Computed values

With r2SCAN meta-GGA, we obtain for intermetallic Ag2Ga3Al4 (C2/m, no. 12) a ρλ figure of merit along the worst transport axis of 10.4 ×10⁻¹⁶ Ω m².
Calculations on titanium tantalum boride (Ti3Ta2B6) (Cmmm, no. 65) with r2SCAN meta-GGA yield an unscreened intraband plasma energy of 4.37 eV, a minimum principal-axis bare plasma energy ħω_p,min of 3.29 eV, an energy of the lowest plasmon mode of 22.44 eV, a solar absorptance of an opaque sample of 47 %, a visible light transmittance of a 10 nm film of 25 % and a width of the photon-energy range with hyperbolic dispersion of 0.00 eV.
Calculations on La2GeS5 (P2_1/c, no. 14) with r2SCAN+rVV10 yield a calculated minimum direct band gap of 2.51 eV.
Calculations on Y6As2PSe3 (C2/m) with r2SCAN meta-GGA yield an ε2^inter(0.5 eV) of 13, an ε2^inter(0.75 eV) of 4.4, an ε2^inter(1 eV) of 7.6, an ε2^inter(1.25 eV) of 2.9, an ε2^inter(1.5 eV) of 1.6 and an ε2^inter(2 eV) of 0.99.
Calculations on cesium thallium uranium bromide (CsTlUBr6) (P-31c, no. 163) with r2SCAN+U yield an absolute value of the spin moment μS at the U site (SOC included) of 1.85 μ_B and a net spin magnetisation including spin-orbit coupling of 1.90 μB per formula unit.
Calculations on lithium vanadium oxide (LiV2O5) (Pnma, no. 62) with r2SCAN+U yield a conduction-band density-of-states effective mass of 13 m_0, an effective conduction band density of states (300 K) of 1.2e+21 per cm³, a gap to the next-higher conduction band in the same spin channel of 0.00 eV, an effective mass of holes of 47 m_0, a hole DOS effective mass of 27 m_0 and a Nv at 300 K of 3.5e+21 per cm³.
Calculations on CaMg4Cu (Pmma) with r2SCAN meta-GGA yield an unscreened intraband plasma energy of 5.00 eV, a minimum principal-axis bare plasma energy ħω_p,min of 3.88 eV, an energy of the lowest plasmon mode of 10.43 eV, a LSPR quality factor −ε′/ε″ (λ = 633 nm) of 1.3, a solar absorptance of an opaque sample of 21 % and a visible light transmittance of a 10 nm film of 28 %.
With r2SCAN+U, we obtain for Ra4Mn3CmO12 (R-3m, no. 166) an absolute value of the spin moment μS at the Mn site (SOC included) of 2.61 μ_B, a size of the spin moment μS per curium atom with spin-orbit interaction included of 5.45 μ_B and a net spin magnetisation including spin-orbit coupling of 8.81 μB per formula unit.
Calculations on barium calcium platinum oxide (Ba2CaPtO6) (Fm-3m, no. 225) with r2SCAN meta-GGA yield an unscreened intraband plasma energy of 1.12 eV, an energy of the lowest plasmon mode of 0.74 eV, an extent of the optically clear region above the plasmon energy of 0.00 eV, a solar absorptance of an opaque sample of 79 %, a visible light transmittance of a 10 nm film of 86 % and a mean imaginary dielectric constant ε₂ due to interband transitions at wavelengths of 800 to 2500 nm of 3.3.
Calculations on yttrium scandium tungsten carbide (YScW2C3) (Cm, no. 8) with r2SCAN meta-GGA yield a single-crystal elastic constant C44 of 118 GPa, a single-crystal elastic constant C55 of 134 GPa, a single-crystal elastic constant C66 of 125 GPa, a single-crystal elastic constant C15 of 47.4 GPa, a single-crystal elastic constant C25 of 9.2 GPa and a single-crystal elastic constant C35 of 69.7 GPa.
With r2SCAN+rVV10, we obtain for rubidium strontium tantalum sulfide (RbSrTaS4) (P2_1/m, no. 11) an occupation n_4p per Rb atom of 6.0, a centroid of the occupied Rb 4p PDOS (E_VBM = 0) of -9.71 eV, an occupation n_5d per Ta atom of 3.7, an occupation n_3p per S atom of 4.8 and a centroid of the occupied S 3p PDOS (E_VBM = 0) of -1.59 eV.
Calculations on CoRh3Zn2 (P4/mmm) with r2SCAN meta-GGA yield a real permittivity ε′ at 633 nm of -4.4 and an ε2 at 633 nm of 23.
With r2SCAN meta-GGA, we obtain for CsInH2P2O8 (P-1, no. 2) an average volume per atom of 13.2 A^3/atom.
Calculations on intermetallic Zr2Nb2Au (I4/mmm, no. 139) with r2SCAN meta-GGA yield a mean atoms-in-molecules (AIM) basin volume for Zr of 16.0 Å3, a mean atoms-in-molecules (AIM) basin volume for Nb of 20.2 Å3 and a mean atoms-in-molecules (AIM) basin volume for Au of 25.6 Å3.
Calculations on intermetallic YZrFe4 (F-43m, no. 216) with r2SCAN meta-GGA yield an Y 4d partial density of states at the Fermi level per eV per Y atom of 0.18, a Zr 4d partial density of states at the Fermi level per eV per Zr atom of 0.23 and a Fe 3d partial density of states at the Fermi level per eV per Fe atom of 0.26.
Calculations on intermetallic Y3AgGa2 (P4/mmm, no. 123) with r2SCAN meta-GGA yield a width of the photon-energy range with hyperbolic dispersion of 0.00 eV and a mean imaginary dielectric constant ε₂ due to interband transitions at wavelengths of 800 to 2500 nm of 30.